Relaxed structures from a DFT study of these cases:
- C on Ga's site with added H near the interface of Al2O3 on cation-terminated In0.5Ga0.5As(001)
- C on Ga's site near the interface of Al2O3 on cation-terminated In0.5Ga0.5As(001)

They can include metastable forms and reference structures, such as a clean host or a free molecule. Learned potentials proposed many of the starting structures, and made any amorphous part.

A periodic cell (Al58As48CGa27H3In28O98, charge -1, net moment 1 μB), relaxed in r2SCAN:
263
Lattice="11.849 0 0 0 11.7451 0 0.4268 0.5867 31.418" pbc="T T T"
In 6.537 5.632 0.028
In 0.464 0.122 0.066
Ga 9.105 3.144 0.104
O 7.895 10.61 0.127
Ga 2.673 3.314 0.244
In 11.446 6.608 0.277
In 6.148 0.072 0.46
Ga 8.987 9.283 0.848
Ga 2.914 9.183 0.863
As 4.401 4.737 1.513
As 7.667 1.819 1.659
As 10.273 4.714 1.662
As 7.552 7.472 1.745
As 1.695 1.669 1.824
As 1.566 7.47 1.828
As 10.567 10.776 1.886
As 4.441 10.632 2.007
In 0.063 3.215 3.129
In 5.939 3.27 3.089
Ga 9.043 0.367 3.223
Ga 3.126 6.08 3.189
Ga 8.902 6.079 3.25
In 6.019 8.964 3.291
In 0.101 9.112 3.327
Ga 3.024 0.348 3.4
As 1.715 4.627 4.624
As 7.661 10.546 4.613
As 4.481 1.792 4.722
As 10.337 1.822 4.716
As 7.544 4.626 4.693
As 4.359 7.581 4.728
As 10.321 7.566 4.679
As 1.711 10.542 4.797
In 6.058 0.234 6.141
In 0.121 6.106 6.12
Ga 8.986 9.087 6.127
In 11.919 0.3 6.19
Ga 3.052 3.208 6.166
Ga 8.941 3.206 6.181
In 5.998 6.127 6.183
Ga 3.053 9.066 6.235
As 1.704 1.744 7.65
As 7.609 1.716 7.645
As 10.359 4.641 7.597
As 4.401 4.654 7.641
As 1.677 7.576 7.636
As 7.604 7.648 7.59
As 4.451 10.538 7.637
As 10.328 10.54 7.625
Ga 9.002 6.158 8.995
Ga 3.083 0.261 9.109
Ga 8.973 0.256 9.124
In 5.989 3.175 9.116
In 11.912 3.165 9.143
Ga 3.044 6.111 9.105
In 6.022 9.075 9.14
In 11.919 9.051 9.098
As 7.595 4.763 10.454
As 10.36 7.512 10.526
As 1.684 10.528 10.525
As 4.458 1.683 10.622
As 10.332 1.686 10.623
As 1.679 4.66 10.569
As 4.423 7.554 10.565
As 7.664 10.489 10.595
Ga 8.963 3.355 11.915
Ga 3.005 3.15 12.015
Ga 3.028 9.034 11.969
Ga 9.056 8.96 12.031
In 6.128 0.228 12.112
In 6.054 6.143 12.08
In 11.96 6.117 12.093
In 11.866 11.803 12.111
As 1.579 1.731 13.448
As 4.41 10.463 13.407
As 7.586 2.026 13.485
As 4.415 4.622 13.451
As 10.375 4.627 13.537
As 1.681 7.643 13.55
H 9.963 1.386 13.599
As 7.616 7.597 13.593
As 10.135 10.462 13.553
C 9.198 1.516 14.358
Ga 3.027 11.985 14.737
Ga 3.102 6.131 14.882
In 11.674 8.945 14.948
Ga 8.975 6.037 15.013
In 6.023 9.187 15.041
In 5.9 3.247 15.104
In 11.789 3.006 15.153
As 9.937 1.267 16.099
As 1.508 10.633 16.168
As 7.598 10.895 16.228
As 4.488 1.396 16.316
As 1.844 4.52 16.286
As 4.436 7.578 16.433
As 7.636 4.563 16.559
As 10.324 7.408 16.655
Ga 2.771 9.03 17.483
Ga 8.708 9.178 17.496
Ga 3.125 2.851 17.613
Ga 8.857 2.651 17.807
In 6.404 6.479 17.784
In 0.505 5.982 17.896
O 1.466 7.862 18.213
In 6.138 12.002 18.21
O 7.391 8.165 18.427
In 1.247 11.753 18.504
O 1.677 2.078 18.612
H 9.864 3.38 18.752
O 7.834 1.475 18.915
O 4.371 3.345 18.93
O 2.778 10.21 19.031
O 8.718 10.187 19.184
O 3.44 6.054 19.509
O 4.363 0.708 19.602
O 0.717 4.723 19.681
O 5.688 10.177 19.749
Al 4.631 4.854 19.766
O 6.123 5.842 19.803
Al 0.975 8.431 19.762
Al 7.212 9.301 19.78
O 11.32 9.31 19.844
Al 1.169 3.03 20.014
Al 10.17 10.719 20.14
O 11.753 11.73 20.069
Al 4.06 10.796 20.155
Al 4.422 2.268 20.546
Al 8.049 1.512 20.709
O 11.906 7.142 20.67
O 11.521 2.559 20.808
O 6.313 2.234 20.901
O 2.348 8.379 20.899
Al 3.184 6.857 20.984
O 9.636 0.568 21.096
O 2.614 2.998 21.051
Al 0.52 5.573 21.206
O 7.234 8.234 21.233
O 4.793 4.055 21.365
Al 6.245 6.731 21.357
O 8.605 3.153 21.46
Al 10.921 8.478 21.472
O 9.559 9.727 21.555
Al 11.472 0.906 21.659
O 3.232 10.669 21.816
Al 10.333 3.338 21.904
Al 6.757 3.723 21.892
O 7.394 11.954 21.897
O 2.179 5.701 21.956
O 4.609 6.975 22.003
O 4.339 1.262 22.169
O 10.984 4.985 22.167
O 1.298 0.974 22.402
Al 3.116 4.117 22.406
O 6.977 5.469 22.367
Al 2.191 9.304 22.436
O 9.858 7.47 22.509
O 0.366 9.166 22.518
Al 6.033 1.132 22.575
Al 8.442 8.632 22.564
Al 9.02 11.486 22.783
Al 2.923 12.16 22.825
O 10.896 11.525 23.089
O 11.049 2.381 23.229
O 6.571 2.737 23.348
Al 10.312 6.066 23.461
O 1.637 3.801 23.59
O 2.888 8.131 23.611
O 4.187 4.787 23.688
O 8.524 10.02 23.75
Al 1.089 2.114 23.792
Al 3.829 6.594 23.794
O 8.866 1.195 23.921
O 7.595 7.722 23.885
Al 11.864 10.312 23.855
Al 7.325 6.009 24.047
O 1.838 10.38 24.087
O 8.998 5.208 24.233
O 6.195 0.491 24.356
O 2.838 1.343 24.361
O 11.777 6.4 24.419
Al 7.368 1.8 24.582
Al 1.21 5.145 24.72
O 5.279 6.825 24.762
Al 10.346 1.684 24.86
Al 2.425 9.004 25.087
Al 8.176 8.966 25.15
O 12.126 1.477 25.22
Al 5.07 4.706 25.236
O 2.654 5.976 25.25
O 11.047 9.586 25.235
O 6.838 4.818 25.252
O 6.359 9.57 25.425
O 9.492 7.598 25.575
Al 8.573 4.155 25.703
Al 11.42 7.8 25.705
O 10.266 3.369 25.767
Al 6.095 11.262 25.836
Al 3.727 1.503 25.884
Al 5.41 8.176 25.914
O 4.658 3.068 25.959
O 7.855 2.537 26.057
O 1.265 8.336 26.206
O 3.743 8.781 26.215
O 9.774 0.512 26.252
O 1.059 4.327 26.297
O 4.595 11.836 26.533
O 8.611 9.722 26.732
Al 10.304 10.527 26.703
Al 0.767 1.069 26.831
O 4.557 5.387 26.913
Al 2.646 5.128 27.015
O 11.168 6.579 27.044
O 2.42 1.514 27.12
Al 11.443 3.68 27.077
Al 9.404 6.664 27.065
O 6.6 7.489 27.091
O 12.119 11.196 27.059
O 6.968 12.07 27.196
Al 8.486 1.286 27.349
O 8.76 5.048 27.253
Al 2.62 8.119 27.593
Al 4.884 3.686 27.728
O 11.57 2.083 27.858
O 1.943 6.473 27.979
Al 5.625 6.347 28.134
Al 7.652 8.844 28.06
O 3.128 3.831 28.203
O 10.849 9.46 28.209
Al 12.134 6.217 28.445
O 4.19 7.584 28.401
Al 5.442 12.127 28.351
O 4.937 2.112 28.459
O 8.832 2.669 28.528
O 6.299 4.626 28.468
O 8.887 7.468 28.481
O 6.085 9.72 28.468
Al 12.232 10.434 28.617
Al 8.042 4.224 28.718
O 11.773 4.505 28.677
O 1.981 9.546 28.683
Al 3.104 1.974 28.757
O 9.257 12.05 28.799
O 3.738 11.918 29.143
Al 10.569 1.428 29.216
Al 5.208 8.575 29.443
Al 10.02 8.483 29.466
O 8.467 9.51 29.536
O 11.458 7.191 29.678
O 11.761 11.788 29.714
O 6.197 7.119 29.753
Al 3.044 10.492 29.763
Al 8.096 11.171 29.786
O 6.545 12.051 29.826
O 1.734 2.141 29.906
Al 0.652 3.545 30.016
O 8.344 4.753 30.43
O 10.904 2.688 30.56
O 4.187 9.391 30.588
H 4.128 3.25 30.68
O 1.505 4.66 31.061
O 10.481 8.818 31.184
O 2.147 10.792 31.243

A periodic cell (Al58As48CGa27H3In28O98), relaxed in r2SCAN:
263
Lattice="11.849 0 0 0 11.7451 0 0.4268 0.5867 31.418" pbc="T T T"
In 6.523 5.617 0.017
In 0.47 0.107 0.057
Ga 9.097 3.123 0.104
O 7.869 10.57 0.137
Ga 2.663 3.298 0.25
In 11.427 6.58 0.269
In 6.126 0.036 0.465
Ga 2.907 9.147 0.853
Ga 8.966 9.251 0.855
As 4.385 4.718 1.525
As 7.651 1.783 1.66
As 10.258 4.689 1.67
As 1.681 1.647 1.833
As 1.546 7.442 1.827
As 7.529 7.441 1.757
As 10.546 10.753 1.885
As 4.421 10.597 2.016
In 5.921 3.229 3.08
In 11.89 3.185 3.135
Ga 9.012 0.324 3.234
Ga 3.095 6.051 3.197
Ga 8.877 6.04 3.252
In 5.989 8.924 3.298
In 0.07 9.079 3.317
Ga 2.997 0.311 3.401
As 1.685 4.598 4.65
As 7.627 10.491 4.647
As 4.457 1.756 4.725
As 10.301 1.796 4.724
As 7.518 4.584 4.698
As 4.326 7.55 4.747
As 10.292 7.529 4.684
As 1.674 10.505 4.796
In 11.929 6.08 6.136
In 6.01 0.187 6.151
In 11.872 0.258 6.172
Ga 3.034 3.167 6.17
Ga 8.911 3.177 6.195
In 5.962 6.074 6.177
Ga 3.003 9.032 6.237
Ga 8.943 9.006 6.153
As 1.657 1.701 7.635
As 7.575 1.671 7.649
As 10.313 4.628 7.636
As 7.576 7.532 7.642
As 10.296 10.48 7.62
As 4.375 4.617 7.664
As 1.638 7.548 7.666
As 4.378 10.503 7.66
Ga 2.981 0.216 9.12
Ga 8.938 0.189 9.093
In 5.98 3.14 9.125
In 11.915 3.166 9.116
Ga 3.007 6.075 9.117
Ga 8.947 6.057 9.125
In 5.941 8.977 9.093
In 11.868 9.016 9.118
As 7.547 10.452 10.519
As 10.336 1.644 10.551
As 4.342 1.699 10.575
As 7.609 4.555 10.628
As 1.638 4.65 10.603
As 4.376 7.498 10.6
As 10.309 7.513 10.602
As 1.582 10.502 10.605
Ga 8.856 8.948 11.981
Ga 2.934 8.961 11.988
In 5.929 11.91 11.96
In 11.856 0.231 12.148
Ga 9.01 3.049 12.084
Ga 2.99 3.172 12.051
In 6.001 6.034 12.085
In 11.889 6.059 12.138
As 4.33 10.418 13.369
As 7.648 1.428 13.491
As 4.438 4.534 13.548
As 7.606 7.501 13.549
As 10.039 10.504 13.481
As 1.603 1.794 13.556
As 10.349 4.521 13.605
As 1.585 7.619 13.585
C 8.729 11.718 14.458
Ga 3.025 11.948 14.755
Ga 3.081 6.117 14.943
In 6.049 9.157 14.873
H 9.434 0.587 15.025
Ga 9.011 6.027 15.045
In 6.082 3.036 15.052
In 11.702 9.057 15.092
In 11.912 3.172 15.283
As 7.665 10.905 15.998
As 1.536 10.727 16.244
As 4.522 7.612 16.349
As 4.491 1.403 16.353
As 7.672 4.535 16.538
As 1.828 4.718 16.508
As 10.394 1.619 16.723
As 10.365 7.412 16.678
Ga 2.9 9.082 17.368
Ga 8.817 9.217 17.385
Ga 3.135 2.929 17.655
In 6.453 6.502 17.747
In 0.445 0.59 18.105
Ga 8.979 2.937 18.129
O 1.56 8.019 18.143
O 7.359 8.309 18.234
In 6.108 0.55 18.331
In 0.545 6.202 18.308
O 1.742 2.147 18.658
O 4.423 3.368 18.941
O 7.888 1.55 18.96
O 8.798 10.23 19.041
O 2.862 10.054 19.058
H 9.423 3.956 19.212
O 3.408 6.046 19.507
O 4.341 0.771 19.625
Al 1.39 9.027 19.563
O 5.796 10.37 19.592
Al 7.272 9.367 19.673
O 0.779 4.655 19.782
Al 4.644 4.888 19.772
O 6.119 5.907 19.754
O 11.527 9.351 19.777
O 11.755 11.754 20.037
Al 1.212 2.995 20.101
Al 10.243 10.682 20.096
Al 4.074 10.844 20.113
O 11.841 6.99 20.461
Al 4.415 2.303 20.603
Al 8.06 1.509 20.773
O 11.513 2.53 20.818
O 6.316 2.235 20.919
O 2.31 8.36 20.925
Al 3.149 6.854 20.985
O 9.622 0.526 21.109
O 2.662 2.983 21.115
O 7.246 8.271 21.117
Al 0.511 5.554 21.257
Al 6.256 6.769 21.332
Al 11.05 8.377 21.3
O 4.82 4.083 21.368
O 9.632 9.578 21.363
O 8.611 3.123 21.538
Al 11.478 0.876 21.651
O 3.248 10.657 21.78
Al 10.348 3.319 21.945
Al 6.759 3.73 21.919
O 7.389 11.96 21.933
O 2.179 5.71 22.001
O 4.609 6.976 21.968
O 4.349 1.246 22.195
O 11.009 4.944 22.235
O 6.979 5.489 22.338
O 1.304 0.964 22.398
Al 3.121 4.13 22.444
O 9.941 7.434 22.444
Al 2.204 9.286 22.446
Al 8.539 8.599 22.45
O 0.381 9.098 22.488
Al 6.029 1.128 22.618
Al 9.026 11.534 22.805
Al 2.923 12.135 22.822
O 10.902 11.48 23.046
O 11.064 2.346 23.249
O 6.559 2.739 23.374
Al 10.315 6.074 23.477
O 1.657 3.783 23.611
O 2.928 8.132 23.615
O 8.603 9.995 23.643
O 4.217 4.786 23.697
Al 1.1 2.093 23.802
Al 3.862 6.597 23.796
O 7.646 7.73 23.785
Al 11.849 10.248 23.802
O 8.877 1.204 23.954
Al 7.3 6.034 24.032
O 1.835 10.36 24.051
O 8.988 5.216 24.23
O 6.211 0.493 24.384
O 2.842 1.304 24.371
O 11.796 6.397 24.426
Al 7.37 1.81 24.611
Al 1.226 5.145 24.724
O 5.343 6.854 24.714
Al 10.36 1.701 24.894
Al 2.445 9.007 25.081
Al 8.219 8.967 25.067
O 12.138 1.484 25.241
Al 5.089 4.647 25.237
O 6.843 4.816 25.237
O 2.677 5.976 25.245
O 11.062 9.573 25.223
O 6.399 9.569 25.38
O 9.505 7.584 25.534
Al 8.577 4.169 25.697
Al 11.445 7.793 25.693
O 10.276 3.381 25.773
Al 3.735 1.47 25.892
Al 5.438 8.188 25.888
Al 6.119 11.247 25.853
O 4.676 3.03 25.965
O 7.866 2.55 26.078
O 1.287 8.337 26.199
O 3.769 8.783 26.203
O 9.789 0.518 26.272
O 1.075 4.332 26.304
O 4.611 11.809 26.548
O 8.63 9.719 26.675
Al 10.323 10.522 26.688
Al 0.78 1.064 26.845
O 4.577 5.369 26.89
Al 2.663 5.126 27.014
O 11.176 6.589 27.039
Al 9.411 6.669 27.039
O 2.435 1.503 27.132
Al 11.459 3.68 27.081
O 6.61 7.489 27.073
O 12.133 11.188 27.055
O 8.763 5.057 27.249
O 6.983 12.068 27.207
Al 8.496 1.29 27.365
Al 2.636 8.114 27.582
Al 4.898 3.672 27.734
O 11.586 2.086 27.869
O 1.954 6.472 27.974
Al 7.664 8.853 28.016
Al 5.639 6.342 28.113
O 3.146 3.83 28.207
O 10.852 9.462 28.204
Al 12.143 6.22 28.436
O 4.202 7.572 28.387
O 6.084 9.719 28.434
Al 5.444 12.112 28.357
O 4.948 2.102 28.471
O 8.859 2.676 28.537
O 6.31 4.621 28.464
O 8.893 7.475 28.452
Al 0.392 10.426 28.612
Al 8.056 4.227 28.713
O 11.78 4.51 28.681
O 1.991 9.538 28.676
Al 3.115 1.97 28.767
O 9.255 12.059 28.823
Al 10.572 1.433 29.218
O 3.741 11.913 29.157
Al 5.221 8.57 29.423
Al 10.016 8.48 29.452
O 8.465 9.512 29.504
O 6.205 7.113 29.743
O 11.465 7.195 29.671
O 11.769 11.782 29.711
Al 3.049 10.48 29.762
Al 8.095 11.164 29.79
O 6.538 12.031 29.835
O 1.742 2.142 29.916
Al 0.653 3.543 30.018
O 8.341 4.743 30.437
O 10.908 2.683 30.57
O 4.198 9.377 30.581
H 4.129 3.232 30.699
O 1.497 4.652 31.078
O 10.447 8.783 31.187
O 2.144 10.767 31.242

A periodic cell (Al58As48CGa27H3In28O98, charge +1, net moment 1 μB), relaxed in r2SCAN:
263
Lattice="11.849 0 0 0 11.7451 0 0.4268 0.5867 31.418" pbc="T T T"
In 6.539 5.637 0.019
In 0.477 0.116 0.061
Ga 9.108 3.142 0.099
O 7.895 10.603 0.133
Ga 2.672 3.318 0.244
In 11.441 6.616 0.273
In 6.149 0.069 0.456
Ga 2.928 9.177 0.861
Ga 8.993 9.287 0.856
As 4.399 4.75 1.525
As 7.662 1.823 1.661
As 10.272 4.721 1.665
As 1.697 1.674 1.833
As 1.564 7.476 1.834
As 7.551 7.477 1.753
As 10.565 10.793 1.898
As 4.441 10.64 2.011
In 0.069 3.233 3.12
In 5.944 3.281 3.085
Ga 9.034 0.386 3.229
Ga 3.124 6.097 3.194
Ga 8.904 6.086 3.248
In 6.02 8.976 3.286
In 0.105 9.125 3.321
Ga 3.027 0.359 3.4
As 1.706 4.65 4.641
As 7.651 10.56 4.634
As 4.481 1.81 4.73
As 10.325 1.863 4.722
As 7.544 4.642 4.707
As 4.354 7.611 4.742
As 10.318 7.586 4.685
As 1.709 10.558 4.805
In 6.048 0.255 6.148
In 0.117 6.14 6.125
Ga 8.982 9.1 6.128
In 11.898 0.322 6.154
Ga 3.055 3.231 6.157
Ga 8.949 3.254 6.202
In 6 6.157 6.171
Ga 3.051 9.096 6.243
As 1.671 1.769 7.623
As 4.401 4.692 7.64
As 7.604 7.666 7.616
As 10.335 10.554 7.627
As 7.625 1.729 7.655
As 10.344 4.724 7.653
As 1.67 7.614 7.662
As 4.429 10.575 7.676
Ga 3.006 0.295 9.091
Ga 8.992 0.262 9.111
In 6.018 3.223 9.075
In 11.929 3.221 9.11
Ga 3.047 6.149 9.096
Ga 8.993 6.242 9.084
In 6.02 9.094 9.135
In 11.916 9.091 9.115
As 4.382 1.774 10.523
As 7.618 4.758 10.501
As 10.348 1.729 10.6
As 1.666 4.719 10.574
As 4.417 7.588 10.58
As 7.641 10.546 10.615
As 1.63 10.576 10.605
As 10.343 7.664 10.659
In 5.978 0.3 11.948
Ga 8.988 3.312 11.93
Ga 3.055 3.257 11.982
Ga 3.011 9.05 11.98
In 6.042 6.147 12.064
In 11.939 6.146 12.099
In 11.912 0.293 12.154
Ga 8.941 9.092 12.157
As 7.438 2.002 13.296
As 4.455 10.471 13.37
As 1.746 1.8 13.482
As 4.417 4.673 13.504
As 10.376 4.602 13.551
As 7.692 7.509 13.598
As 1.675 7.646 13.558
As 10.295 10.58 13.762
H 8.385 1.11 14.106
Ga 3.125 11.964 14.743
Ga 3.063 6.134 14.937
In 6.165 9.188 14.878
In 11.923 3.085 15.049
In 5.959 3.252 15.061
Ga 9.074 6.018 15.097
In 11.856 8.934 15.143
C 9.407 11.58 15.203
As 1.674 10.668 16.214
As 7.833 10.877 16.154
As 10.306 1.208 16.303
As 4.537 1.438 16.338
As 4.584 7.601 16.347
As 1.761 4.641 16.454
As 7.705 4.494 16.576
As 10.422 7.378 16.731
Ga 2.966 9.031 17.431
Ga 8.832 9.099 17.506
Ga 3.079 2.877 17.636
Ga 8.907 2.579 17.85
In 6.456 6.441 17.794
In 0.488 0.403 18.047
O 1.572 7.984 18.139
In 0.589 6.145 18.311
O 7.36 8.229 18.322
In 6.045 0.482 18.351
O 1.602 2.114 18.571
H 10.02 3.283 18.679
O 7.859 1.444 18.929
O 4.348 3.333 18.931
O 2.831 10.016 19.09
O 8.774 10.179 19.106
O 3.366 6.018 19.503
O 4.281 0.729 19.613
Al 1.371 8.954 19.584
O 5.76 10.331 19.606
Al 7.241 9.333 19.727
O 0.749 4.615 19.777
Al 4.591 4.844 19.774
O 6.078 5.849 19.776
O 11.524 9.342 19.804
O 11.686 11.772 19.969
Al 1.165 2.943 20.075
Al 10.219 10.653 20.128
Al 4.039 10.807 20.146
O 11.856 6.975 20.465
Al 4.38 2.261 20.601
Al 8.044 1.475 20.757
O 11.485 2.506 20.824
O 6.296 2.201 20.87
O 2.307 8.324 20.944
Al 3.127 6.812 20.998
O 9.6 0.493 21.115
O 2.622 2.935 21.086
O 7.215 8.235 21.154
Al 0.491 5.519 21.258
Al 11.041 8.344 21.325
O 4.78 4.028 21.362
Al 6.229 6.728 21.351
O 9.626 9.54 21.392
O 8.599 3.109 21.46
Al 11.448 0.86 21.657
O 3.231 10.621 21.799
Al 10.322 3.295 21.946
Al 6.732 3.693 21.89
O 7.367 11.924 21.914
O 2.157 5.663 21.995
O 4.584 6.933 21.975
O 4.331 1.203 22.183
O 10.986 4.918 22.23
O 6.958 5.443 22.336
O 1.282 0.927 22.391
Al 3.09 4.083 22.444
O 9.927 7.392 22.448
Al 8.525 8.559 22.474
O 0.371 9.062 22.507
Al 2.19 9.25 22.465
Al 6.011 1.08 22.621
Al 9.006 11.497 22.812
Al 2.9 12.099 22.835
O 10.887 11.44 23.029
O 11.036 2.31 23.242
O 6.558 2.694 23.337
Al 10.303 6.041 23.49
O 1.629 3.749 23.606
O 2.912 8.101 23.63
O 4.192 4.749 23.691
O 8.578 9.962 23.653
Al 1.079 2.059 23.801
Al 3.833 6.558 23.809
O 7.629 7.687 23.799
Al 11.837 10.225 23.813
O 8.859 1.175 23.944
Al 7.294 5.988 24.031
O 1.827 10.339 24.057
O 8.974 5.172 24.224
O 6.198 0.462 24.377
O 2.825 1.29 24.365
O 11.783 6.365 24.432
Al 7.354 1.785 24.604
Al 1.209 5.109 24.732
O 5.316 6.809 24.724
Al 10.337 1.677 24.903
Al 8.198 8.935 25.082
Al 2.433 8.984 25.095
O 12.116 1.448 25.234
Al 5.066 4.644 25.243
O 6.825 4.779 25.235
O 2.661 5.94 25.246
O 11.047 9.551 25.229
O 6.38 9.54 25.378
O 9.493 7.554 25.535
Al 8.563 4.142 25.705
Al 11.432 7.77 25.701
O 10.265 3.359 25.775
Al 3.72 1.458 25.892
Al 5.422 8.156 25.891
Al 6.103 11.219 25.855
O 4.658 3.019 25.964
O 7.855 2.522 26.069
O 1.272 8.315 26.207
O 3.756 8.753 26.214
O 9.769 0.495 26.267
O 1.061 4.302 26.31
O 4.595 11.793 26.538
O 8.613 9.693 26.682
Al 10.307 10.503 26.695
Al 0.763 1.045 26.845
O 4.559 5.355 26.902
Al 2.646 5.103 27.024
O 11.161 6.569 27.048
Al 9.396 6.652 27.049
O 2.418 1.487 27.127
Al 11.442 3.664 27.091
O 6.594 7.468 27.078
O 12.117 11.17 27.06
O 8.747 5.04 27.25
O 6.97 12.047 27.203
Al 8.482 1.272 27.368
Al 2.623 8.095 27.598
Al 4.886 3.657 27.738
O 11.57 2.067 27.869
O 1.939 6.452 27.98
Al 7.646 8.836 28.028
Al 5.622 6.329 28.128
O 3.132 3.807 28.211
O 10.835 9.45 28.209
Al 12.127 6.207 28.448
O 4.186 7.556 28.408
O 6.066 9.71 28.428
Al 5.436 12.092 28.357
O 4.938 2.083 28.467
O 8.829 2.662 28.537
O 6.293 4.61 28.474
O 8.881 7.464 28.46
Al 12.226 10.413 28.62
Al 8.039 4.217 28.72
O 11.768 4.495 28.686
O 1.975 9.521 28.689
Al 3.105 1.95 28.762
O 9.255 12.045 28.816
O 3.73 11.897 29.148
Al 10.572 1.414 29.228
Al 5.209 8.566 29.429
Al 10.003 8.474 29.46
O 8.445 9.499 29.518
O 6.206 7.116 29.744
O 11.447 7.185 29.68
O 11.765 11.772 29.72
Al 3.037 10.47 29.765
Al 8.095 11.158 29.791
O 6.536 12.02 29.834
O 1.741 2.134 29.922
Al 0.654 3.538 30.023
O 8.343 4.752 30.435
O 10.906 2.679 30.572
O 4.194 9.379 30.588
H 4.147 3.265 30.696
O 1.5 4.655 31.072
O 10.468 8.819 31.181
O 2.149 10.778 31.251
